compound & space group & system & functional & remark & result \\
\hline
the reaction 2 HfSi(s) + SiH2Cl2(g) → 3/2 HfSi2(s) + 1/2 HfCl4(g) + H2(g) & - & - & RPBE//rev-vdW-DF2 & this method missed its lab check, putting depositions too far uphill & electronic reaction energy -0.59 eV; reaction free energy with each gas at 1 bar (200 °C) -0.87 eV; reaction free energy with each gas at 1 bar (300 °C) -0.92 eV; reaction free energy with each gas at 1 bar (400 °C) -0.97 eV \\
H$_3$O⁺-assisted hydrolysis of Zr(OH)$_3$–OZr(OH)$_3$ (a cluster mimicking ZrO$_2$) at the Zr–O bond in water & - & reactants plus 4 explicit H2O, etchant conc. 1 M, hydrolysis route & r2SCAN-D4/SMD//B3LYP-D4 & this method missed its lab check; the metal has fewer neighbors than in many solids, so may react far more easily than its film; the metal may hold too few waters; ωB97M-V's barriers on metals are below measured ones; forms with a further bridge, which can be much lower, were left out & Gibbs energy barrier at 25 °C (largest rise from the reactants or any minimum reached first) 47.9 kJ/mol; log10 of the Eyring rate per bond in s⁻¹ (25 °C, 1 mol/L of etchant) 4.4 \\
amorphous phase of In-Ga-Zn-O with 2:1:1 cation stoichiometry & - & O atom (bonded to 3 In; 2.47 Å from the defect) at an O vacancy holding two H (charge 0; as two H on metals; the missing O was bonded to 1 In, 2 Ga and 1 Zn; nearest metals Ga at 1.7 Å, Zn at 1.8 Å, In at 2.2 Å, Ga at 3.1 Å and In at 3.7 Å) & r²SCAN & such values missed their lab check; a learned potential made the glass & quadrupole coupling C_Q of ¹⁷O 5.57 MHz; field-gradient asymmetry η 0.46 \\
N at the Σ3 (112)[1-10] symmetric tilt grain boundary in fcc Ir & - & interstitial, 1.38 solute atoms per nm² & LAK + Landauer transport & the same calculation in r2SCAN missed its lab check on pure metals' clean boundaries; may not be converged & specific resistance added to the clean boundary's -0.068 fΩ m²; specific resistance 0.535 fΩ m²; mean electron reflection probability 51.2 %; Landauer conductance per area 0.9567 ×10¹⁵ S/m² \\
WF$_4$–O bond-breaking step WOF$_4$* → WF$_4$* + O* on Si-terminated t-WSi$_2$(112) with 3.2 N(CH$_3$)$_2$ nm⁻² preadsorbed & - & slab area 1.24 × 10⁻¹⁴ cm² per cell & harmonic transition-state theory on r2SCAN+rVV10//rev-vdW-DF2 & the same calculation in rev-vdW-DF2 missed its lab check on clean surfaces' barriers; the barrier may be too high, as the path starts above the reactants' lowest state; the surface itself rearranges; a lower path, on which other bonds change too, may exist; any barrier to entering the layer is left out; only an estimate, as no saddle converged; may be too fast, as any rise to the separated fragments isn't counted; further bonds break past the saddle & log10 of the reaction probability per collision from the gas (300 °C, if the layer doesn't block it) -3.9 \\
4H-silicon carbide & P6$_3$mc & defect pair of a substitutional Mg impurity at the Si site and a substitutional Be impurity at the Si site, hh configuration (hexagonal Si site + hexagonal Si site), total magnetic moment 1 μB for q = -1 and 0 μB for q = -2, metastable configuration for q = -2 & HISS & the spin is unsure; such values missed their lab check & vertical emission energy if radiative (electron capture at charge -1) 1.78 eV; vertical photoionization energy (electron release from charge -2) 2.74 eV; vertical emission energy if radiative (hole capture at charge -2) 0.94 eV; vertical photoionization energy (hole release from charge -1) 1.90 eV \\
amorphous phase of In-Ga-Zn-O with 2:3:1 cation stoichiometry & - & In atom (bonded to 7 O; to 6 O without the defect; 4.00 Å from the defect) at interstitial H (charge -1; as H on metal; nearest metals Ga at 1.9 Å, In at 1.9 Å, Ga at 3.0 Å, Ga at 3.2 Å and Ga at 3.3 Å) & LAK on r2SCAN geometries & such values missed their lab check, which had only other elements; a learned potential made the glass; usually not the lowest form at this charge & quadrupole coupling C_Q of ¹¹⁵In -146 MHz \\
an extra Ni atom in hydrogenated amorphous silicon, with 10% H & - & Fermi level at mid-gap & HSE06 on r2SCAN geometries & not checked against measurements; a learned potential made the glass & most stable charge state 0.00 e \\
AlSb (F-43m) with Zn on 6.25% of the Al sites (1.1×10²¹ cm⁻³) & - & periodic array of neutral dopants, at the undoped r2SCAN+rVV10 lattice, no spin-orbit coupling & r²SCAN & not checked against measurements & band velocity relative to the undoped band's (corrected for the array's band folding, at the Fermi surface) 1.01; spectral weight kept by the unfolded band (at the Fermi surface) 84 %; share of the band on Zn (at the Fermi surface) 3.4 %; share of the band on the replaced atom before doping (at the Fermi surface) 0.9 % \\
α-quartz SiO$_2$(0001) with a geminal silanol coverage of 9.7 nm⁻² after HF addition at 2.8 nm⁻² & - & one impact of a neutral 50 eV Ar atom, incident along the normal, on a line that passes 1.49 Å from H 2.4 Å above the top and 1.65 Å from O 1.6 Å above the top, slab at 0 K, depths below the host's highest atom, negative above it & r2SCAN molecular dynamics & one trajectory, not a mean & depth of the projectile (at 0.8 fs) -4.97 Å; depth of the projectile (at 5 fs) -4.32 Å; depth of the projectile (at 9.2 fs) -3.67 Å; depth of the projectile (at 13.4 fs) -3.02 Å; depth of the projectile (at 17.6 fs) -2.39 Å; depth of the projectile (at 22 fs) -1.76 Å \\
H$_2$F$_3$⁻-mediated Si–N bond breaking in the Si(OH)F$_2$-NHSiH$_3$ cluster model of silicon nitride in water & - & with 3 extra explicit water molecules and 1 M etchant, via an associative route & PBE0-D3(BJ)/SMD//B3LYP-D4 & this method missed its lab check; the change with temperature is unreliable; ωB97M-V's Si-N barriers are far below those from measured etch rates & log10 of the Eyring rate per bond in s⁻¹ (80 °C, 1 mol/L of etchant) 6.5 \\
formation of 2 carbon adatoms from surface-bound C2 on the Al-terminated (10-11) facet of Ni$_2$Al$_3$ & - & - & RPBE//rev-vdW-DF2 & the saddle has no imaginary mode on a rigid slab; a much lower path may exist & activation barrier from the adsorbed reactant 2.17 eV \\